Computed values

compound, space group, case, theory, remark, change in the work function from the clean surface's [eV]
Cu, Fm3̄m, "In solute atom at the (100) surface, substitutional In on a step-edge Cu site of unreconstructed vicinal (9 1̄ 1), 11.4 Å wide terraces, one In every 7.6 Å along the [011] step direction", PBEsol, converged only to about 0.04 eV, -0.03
Ru, P6₃/mmc, "adsorbed C* on the (0001) facet, close-packed type A step with a fourfold microfacet, unreconstructed (011̄9) vicinal slab, step types alternating between A and B, terraces of mean width 10.5 Å, 8.1 Å of step length per C atom, step-bound C forming bonds to Ru atoms, 2 at the step's upper edge and 2 at its foot", PBEsol, converged only to about 0.04 eV, 0.06